1. anti-ReO3-type sodium nitride, C(N), 1 in 8: GGA-PBEsol substitution energy E_sub 3.29 eV
2. Cs2V5O13 in I4mm, neutral Cs vacancy, 40-atom cell: PBEsol+DMFT (remark: doubtful: differences from other cells or methods may come from unequal k-meshes, smearings or other settings) maximum PM-phase persistent d-shell moment 0.824 Bohr magnetons, maximum short-time (τ = 0) d-shell moment 1.639 Bohr magnetons